formula  symmetry  functional  result
SrLa₂PbO₆  R3̄  SevenNet-l3i5 (machine-learned potential)  elastic stiffness coefficient c44 27.80 GPa; Poisson's ratio (Voigt–Reuss–Hill average) 0.276; polycrystalline longitudinal sound velocity 4.338 km/s; polycrystalline transverse sound velocity 2.412 km/s; Debye temperature derived from elastic moduli 310.0 K
Ni2AuPb  Fm-3m  LDA  elastic stiffness coefficient c44 61.79 GPa; Poisson's ratio (Voigt–Reuss–Hill average) 0.409
Ti3W3Al2C4  P3m1  PET-MAD-S 1.6 (machine-learned potential)  elastic stiffness coefficient c44 146.3 GPa; Poisson's ratio (Voigt–Reuss–Hill average) 0.244; polycrystalline longitudinal sound velocity 6.267 km/s; polycrystalline transverse sound velocity 3.646 km/s; Debye temperature derived from elastic moduli 521.8 K
LiTaN2  I-42d  PET-MAD-S 1.6+D3(BJ) (machine-learned potential)  elastic stiffness coefficient c44 57.56 GPa; Poisson's ratio (Voigt–Reuss–Hill average) 0.284; polycrystalline longitudinal sound velocity 4.566 km/s; polycrystalline transverse sound velocity 2.509 km/s; Debye temperature derived from elastic moduli 354.9 K
Lu₂RuAgC  P4/mmm  SevenNet-0 (machine-learned potential)  elastic stiffness coefficient c44 8.54 GPa; Poisson's ratio (Voigt–Reuss–Hill average) 0.405; polycrystalline longitudinal sound velocity 3.747 km/s; polycrystalline transverse sound velocity 1.496 km/s; Debye temperature derived from elastic moduli 191.5 K
AgAlSnS₄  I4̄  MACE-MPA-0+D3(BJ) (machine-learned potential)  elastic stiffness coefficient c44 24.41 GPa; ω_max(Γ) of the simulation cell 435.5 cm⁻¹; Poisson's ratio (Voigt–Reuss–Hill average) 0.314; polycrystalline longitudinal sound velocity 3.857 km/s; polycrystalline transverse sound velocity 2.009 km/s; Debye temperature derived from elastic moduli 235.1 K
ordered Na₀.₅Li₀.₅SnBr₃  R3  PET-OMat-S (machine-learned potential)  elastic stiffness coefficient c44 5.31 GPa; Poisson's ratio (Voigt–Reuss–Hill average) 0.286; polycrystalline longitudinal sound velocity 2.045 km/s; polycrystalline transverse sound velocity 1.119 km/s; Debye temperature derived from elastic moduli 116.0 K
magnesium selenide  R3m  PET-OMAD-S (machine-learned potential)  elastic stiffness coefficient c44 9.51 GPa; Poisson's ratio (Voigt–Reuss–Hill average) 0.394; polycrystalline longitudinal sound velocity 4.277 km/s; polycrystalline transverse sound velocity 1.791 km/s; Debye temperature derived from elastic moduli 203.1 K
Al₂S₂Se  I4₁md  PET-MAD-S 1.6 (machine-learned potential)  elastic stiffness coefficient c44 23.50 GPa; Poisson's ratio (Voigt–Reuss–Hill average) 0.212; polycrystalline longitudinal sound velocity 4.815 km/s; polycrystalline transverse sound velocity 2.909 km/s; Debye temperature derived from elastic moduli 329.3 K
LaZnSn₂  P4/nmm  SevenNet-0 (machine-learned potential)  elastic stiffness coefficient c44 4.77 GPa; Poisson's ratio (Voigt–Reuss–Hill average) 0.407; polycrystalline longitudinal sound velocity 2.986 km/s; polycrystalline transverse sound velocity 1.180 km/s; Debye temperature derived from elastic moduli 133.8 K
ScCo₂In  Fm3̄m  optB86b-vdW  elastic stiffness coefficient c44 90.42 GPa; Poisson's ratio (Voigt–Reuss–Hill average) 0.269; polycrystalline longitudinal sound velocity 5.601 km/s; polycrystalline transverse sound velocity 3.150 km/s; Debye temperature derived from elastic moduli 427.4 K
MgPtCuGa  F4̄3m  GGA-PBEsol  elastic stiffness coefficient c44 70.98 GPa; Poisson's ratio (Voigt–Reuss–Hill average) 0.401